PBE run on Pb2Au3Sb3O8 (R32) finished: near-Fermi-level density of states (DOS, window half-width ≈ 0.4 eV) = 0.379 states/eV per atom
r²SCAN run on monoclinic PtNi₇Ge₇Si (Cm), -1.6% equibiaxial strain in (001) finished: near-Fermi-level density of states (DOS, window half-width ≈ 0.4 eV) = 0.281 states/eV per atom, strain energy = 4.378 meV/atom, average in-plane stress (σxx + σyy)/2 (tensile > 0) = -3.393 GPa